First-principles data

Crystal; Symmetry; System; Theory; Remark; Energy of substitution [eV]
D023 HfAl3; I4/mmm; Mo substituting for Hf, 1 in 10; r²SCAN; -; 1.09
Zn₆S₅Se; P3m1; substitutional phosphorus impurity at the sulfur site (site 5 of 5), 1 in every 20 substituted; PBEsol; -; 2.33
Zr₂CN; P-3m1; substitutional chlorine impurity at the carbon site (site 2 of 2), 1 in every 9 substituted; PBE; -; 0.48
C15 YIr2; Fd-3m; Ag substituting for Ir, 1 in 16; SCAN; doubtful: it includes the strain energy of another functional's geometry; 1.27
La₃Ag₄Sn₄; C2/m; substitutional strontium impurity at the lanthanum site (6-fold site), 1 in every 9 substituted; MACE-MPA-0 (machine-learned potential); -; 0.52
Cd₂SSe; P3m1; substitutional arsenic impurity at the selenium site (site 1 of 3), 1 in every 9 substituted; r²SCAN; -; 2.21
marcasite-type OsAs₂; -; substitutional carbon impurity at the arsenic site, 1 in every 16 substituted; PET-OMat-S+D3(BJ) (machine-learned potential); -; 3.81
In₆P₅Sb; Pm; substitutional lead impurity at the indium site (site 6 of 6), 1 in every 12 substituted; PBEsol+D3; doubtful: it includes the strain energy of another functional's geometry; 1.30
In₆P₃As₂Sb; P3m1; substitutional tellurium impurity at the arsenic site (site 2 of 2), 1 in every 6 substituted; PET-OMat-S+D3(BJ) (machine-learned potential); -; 0.03
Sr₂HfTiO₆; I4/m; substitutional potassium impurity at the strontium site, 1 in every 6 substituted; SevenNet-l3i5 (machine-learned potential); -; 4.01
Pt₂SSe₂Te; Pm; substitutional nitrogen impurity at the selenium site (site 1 of 2), 1 in every 8 substituted; PBE+D3(BJ); -; 3.46
MgZnO₂; R-3m; substitutional gallium impurity at the zinc site, 1 in every 7 substituted; PBE; doubtful: it includes the strain energy of another functional's geometry; 1.17
zincblende copper(I) chloride; -; substitutional sulfur impurity at the chlorine site, 1 in every 16 substituted; PBEsol; doubtful: it includes the strain energy of another functional's geometry; 0.37
Nb₂WCN₂; Amm2; substitutional tantalum impurity at the niobium site (next to 2 C and 4 N), 1 in every 10 substituted; PBEsol; -; -0.04
TaWSSe₃; P3m1; substitutional iron impurity at the tungsten site, 1 in every 4 substituted; rVV10; -; 1.97
anti-NiAs-type niobium nitride; -; substitutional oxygen impurity at the nitrogen site, 1 in every 18 substituted; SevenNet-l3i5 (machine-learned potential); -; -0.88
α-germanium telluride; R3m; substitutional gallium impurity at the germanium site, 1 in every 16 substituted; SCAN; doubtful: it includes the strain energy of another functional's geometry; -0.05
ditantalum nitride; P-3m1; substitutional phosphorus impurity at the nitrogen site, 1 in every 9 substituted; MACE-MPA-0 (machine-learned potential); -; 2.03
HfZrTiN₃; P3m1; substitutional lead impurity at the hafnium site, 1 in every 4 substituted; PET-MAD-S 1.6 (machine-learned potential); -; 6.85
Ga₄N₃P; P3m1; substitutional silicon impurity at the phosphorus site, 1 in every 4 substituted; r²SCAN; doubtful: it includes the strain energy of another functional's geometry; 1.41
Ti₂Ni₂AlSb; R3m; substitutional yttrium impurity at the titanium site (site 1 of 2), 1 in every 8 substituted; LDA; doubtful: it includes the strain energy of another functional's geometry; 0.67
Si₃GeO₈; P1; substitutional gallium impurity at the silicon site (site 1 of 3), 1 in every 6 substituted; PBE; -; 5.56
Ti3Co3GeSi2; P-6; Ga substituting for Si (next to 3 Co and 6 Ti), 1 in 6; PBEsol; -; 1.28
TaSiC₂; P6₃mc; substitutional phosphorus impurity at the carbon site (next to 4 Ta), 1 in every 24 substituted; PBEsol; doubtful: it includes the strain energy of another functional's geometry; 0.32
Mo₂S₃Se; P3m1; substitutional chlorine impurity at the sulfur site (site 1 of 3), 1 in every 12 substituted; PBEsol; doubtful: it includes the strain energy of another functional's geometry; 1.14
zincblende beryllium selenide; -; substitutional chlorine impurity at the selenium site, 1 in every 27 substituted; PBEsol; -; 1.57
Ba₄Ti₂PtO₁₀; Cmce; substitutional potassium impurity at the barium site (9-fold site), 1 in every 8 substituted; r²SCAN; doubtful: it includes the strain energy of another functional's geometry; 3.88
cadmium pyrovanadate; C2/m; substitutional nitrogen impurity at the oxygen site (site 1 of 3), 1 in every 21 substituted; r2SCAN+rVV10; doubtful: it includes the strain energy of another functional's geometry; 4.84
TiSiC₂; P6₃mc; substitutional phosphorus impurity at the carbon site (next to 1 Si and 3 Ti), 1 in every 16 substituted; PBEsol; doubtful: it includes the strain energy of another functional's geometry; 1.42
PbFe2SnO6; R3; Al substituting for Pb, 1 in 4; PBEsol; -; -3.07
vanadium aluminum carbide MAX phase; -; substitutional silicon impurity at the aluminum site, 1 in every 8 substituted; PBEsol; -; -0.25
NbMoS₄; Cm; substitutional tellurium impurity at the sulfur site (site 3 of 4), 1 in every 24 substituted; PET-MAD-S 1.6 (machine-learned potential); doubtful: it includes the strain energy of another functional's geometry; 1.00